{"compound": "Fe2O3", "space_group": "P-31c", "lab value": "Fe2O3 (corundum, R-3c): smallest direct gap = 2.58 eV (photoelectrochemical spectral response)", "method": "r2SCAN+U", "theoretical direct band gap [eV]": 2.34}
{"compound": "YCr2As3", "space_group": "Cmcm", "method": "r2SCAN+rVV10", "mass density [g cm⁻³]": 6.24, "ΔE vs. competing phases [meV atom⁻¹]": 198, "cohesive energy E_c [eV/atom]": 4.19, "DOS at the Fermi level [per eV per atom]": 0.26}
{"compound": "Ru3Ge2", "space_group": "Pnma", "method": "r2SCAN", "formation enthalpy [eV/atom]": 0.03}
{"compound": "InCuCa2", "space_group": "I4/mcm", "method": "r2SCAN", "formation enthalpy [eV/atom]": -0.31}
{"compound": "InCdIr", "space_group": "C2/c", "method": "r2SCAN+rVV10", "mass density [g cm⁻³]": 13.03, "ΔE vs. competing phases [meV atom⁻¹]": 154, "cohesive energy E_c [eV/atom]": 3.88, "DOS at the Fermi level [per eV per atom]": 0.21}
{"compound": "GaFe5Mn2N8", "space_group": "Cmm2", "method": "r2SCAN", "B_0 [GPa]": 169}
{"compound": "B6Sb", "space_group": "R-3m", "method": "derived from diffusion Monte Carlo on cohesion (with LDA's fixed nodes) and from the RPA on formation and cohesion (on r2SCAN's orbitals)", "RPA underestimation of the cohesive energy [eV/atom]": 0.34}
{"compound": "Rb4LiInSn3", "space_group": "Cc", "method": "r2SCAN", "mass density [g cm⁻³]": 3.73, "ΔE vs. competing phases [meV atom⁻¹]": -15, "cohesive energy E_c [eV/atom]": 2.20}
{"compound": "RhAl2Se5", "space_group": "Pm", "method": "r2SCAN+rVV10", "net spin moment [μB/atom]": 0.00}
{"compound": "Ge7O23H18", "space_group": "R3", "method": "HSE06+D3", "formation enthalpy [eV/atom]": -1.32}
{"compound": "MnRuO3(SO4)", "space_group": "P-1", "method": "r2SCAN+U+rVV10", "formation enthalpy [eV/atom]": -1.44}
{"compound": "Nb2Cu3O6", "space_group": "P6/mmm", "system": "NSP calculation", "method": "r2SCAN", "mass density [g cm⁻³]": 4.86, "cohesive energy E_c [eV/atom]": 5.62, "DOS at the Fermi level [per eV per atom]": 0.22}
{"compound": "Bi2Co2O5", "space_group": "Ima2", "method": "r2SCAN+U+rVV10", "formation enthalpy [eV/atom]": -1.22}
{"compound": "LaCo2As3", "space_group": "P21", "method": "r2SCAN+rVV10", "formation enthalpy [eV/atom]": -0.69}
{"compound": "calcite-type VBO3", "space_group": "R-3c", "system": "gap: own, wavelength: 589, thickness: 500", "method": "r2SCAN+U with independent particles and r2SCAN+U's gap, where absorption reaches 1 per μm", "remark": "by direct transitions alone, 0.54 eV above the indirect gap", "photon energy at α = 1 × 10⁴ cm⁻¹ [eV]": 1.67}
{"compound": "Co2BiYSe5", "space_group": "P2_1/m", "method": "r2SCAN+rVV10", "mass density [g cm⁻³]": 5.96, "ΔE vs. competing phases [meV atom⁻¹]": 81, "cohesive energy E_c [eV/atom]": 4.16, "DOS at the Fermi level [per eV per atom]": 0.18}
{"compound": "MnF3", "space_group": "Pm-3m", "method": "r2SCAN+U", "shear modulus [GPa]": 47, "Young's modulus E [GPa]": 124}
{"compound": "Be4Nb3TaB4", "space_group": "P4_2cm", "method": "r2SCAN", "B_0 [GPa]": 240}
{"compound": "GeRuO4", "space_group": "I4_1md", "method": "r2SCAN", "B_0 [GPa]": 258}
{"compound": "Y3O3TeCl", "space_group": "R3m", "method": "r2SCAN+rVV10", "net spin moment [μB/atom]": 0.00}
{"compound": "TaBi3O8", "space_group": "P-1", "method": "G₀W₀@r2SCAN (with r2SCAN's spin-orbit coupling added)", "theoretical direct QP gap (G₀W₀+SOC) [eV]": 2.71, "theoretical G₀W₀+SOC gap difference E_g(direct) − E_g(fundamental) [eV]": 0.21}
{"compound": "Ge2MoN4", "space_group": "P63/mmc", "system": "no spin", "method": "r2SCAN", "theoretical direct band gap [eV]": 1.77}
{"compound": "Ti4O7", "space_group": "P1", "method": "r2SCAN+U", "net moment per magnetic atom from an unconstrained noncollinear calculation [Bohr magnetons]": 0.00}
{"compound": "Be8MgP6", "space_group": "R-3m", "method": "r2SCAN", "formation enthalpy [eV/atom]": -0.34}
{"compound": "SnBa3O", "space_group": "P6_3/mmc", "method": "r2SCAN+rVV10", "mass density [g cm⁻³]": 5.63, "ΔE vs. competing phases [meV atom⁻¹]": 29, "cohesive energy E_c [eV/atom]": 4.24}
{"compound": "NiCuKF6", "space_group": "F-43m", "method": "r2SCAN+U", "B_0 [GPa]": 97}
{"compound": "LaMn3AlN4", "space_group": "P42/m", "method": "r2SCAN", "formation enthalpy [eV/atom]": -1.00}
{"compound": "HgAg5Ti", "space_group": "P4/nmm", "method": "r2SCAN", "remark": "the magnetic order is undecided", "largest atom-resolved magnetic moment [Bohr magnetons]": 1.09, "magnetization [T]": 0.02, "absolute DOS spin polarization at E_F [%]": 4, "energy of the lowest non-ferromagnetic order relative to the ferromagnetic state [meV per magnetic atom]": 0.0}
{"compound": "Mo2Ba3O5Cl2", "space_group": "I4/mmm", "method": "HSE06", "largest atom-resolved magnetic moment [Bohr magnetons]": 1.38, "magnetization [T]": 0.00}
{"compound": "MoSnSe5", "space_group": "P1", "method": "r2SCAN+rVV10", "theoretical direct band gap [eV]": 0.32}
{"compound": "Ti5K2Te8", "space_group": "Pm", "method": "r2SCAN", "remark": "the magnetic order is undecided", "largest atom-resolved magnetic moment [Bohr magnetons]": 1.21, "magnetization [T]": 0.17, "absolute DOS spin polarization at E_F [%]": 100, "energy of the lowest non-ferromagnetic order relative to the ferromagnetic state [meV per magnetic atom]": 0.1}
{"compound": "PbCu2O3", "space_group": "Cmme", "method": "r2SCAN", "formation enthalpy [eV/atom]": -0.90}